First-principles data

Lu2MgSe4 [Fd-3m], (310) surface | r2SCAN | surface energy 0.70 J/m²
(100) Ga5PdTm surface [P4/mmm] | r2SCAN | surface energy 0.96 J/m²
(101) InZn2CuSe4 surface [I-42m] | r2SCAN+rVV10 | surface energy 0.63 J/m²
(010) Ga3AsTe3 surface [Cm] | r2SCAN+rVV10 | surface energy 0.50 J/m²
(11-21) Zn2Pd3Pr surface [P6/mmm] | r2SCAN | surface energy 1.30 J/m²
Ta3W [Immm], (015) surface | r2SCAN | surface energy 3.05 J/m²
(010) IrW15B16 surface [C2] | r2SCAN | surface energy 2.55 J/m²
(10-1) Bi2O5S surface [P1] | r2SCAN | surface energy 0.36 J/m²
Sr2Ir3O8 [R-3m], (0001) surface | r2SCAN | surface energy 0.83 J/m²
(111) Cr2MgSe4 surface [Fd-3m] | r2SCAN | surface energy 0.87 J/m²
(01-12) Ru4Co3 surface [R-3m] | r2SCAN | surface energy 1.95 J/m²
Co14Cu [P42/mnm], (110) surface | r2SCAN | surface energy 2.32 J/m²
(101) V2SrO5 surface [Pmmn] | r2SCAN+U | surface energy 0.85 J/m²
(110) Pd2LaO4 surface [I4_1/a] | r2SCAN | surface energy 1.41 J/m²
(001) FeB-type lanthanum monosilicide surface | r2SCAN | surface energy 0.93 J/m²
CaYPt4Si4 [P4mm], (103) surface | r2SCAN | surface energy 1.29 J/m²
(110) Nowotny–Juza lithium zinc phosphide surface | r2SCAN+rVV10 | surface energy 0.81 J/m²
(10-10) 2H delafossite copper aluminum oxide surface | PBEsol | surface energy 1.08 J/m²
RuSi15N32 [R-3], (10-11) surface | r2SCAN (remark: may be polar) | surface energy 3.68 J/m²
(114) ordered MgGa1.75Al0.25SnN4 surface [I-4] | r2SCAN | surface energy 1.92 J/m²
(011) lithium zinc germanate surface [Pc] | r2SCAN+rVV10 (remark: may be polar) | surface energy 1.12 J/m²
(100) calcium tantalum oxynitride surface [Pna2_1] | r2SCAN | surface energy 1.38 J/m²
(01-18) ordered InTe0.5Se0.5 surface [R3m] | r2SCAN (remark: may be polar) | surface energy 0.32 J/m²
(101) Sc7MnY8O24 surface [P-1] | r2SCAN | surface energy 1.46 J/m²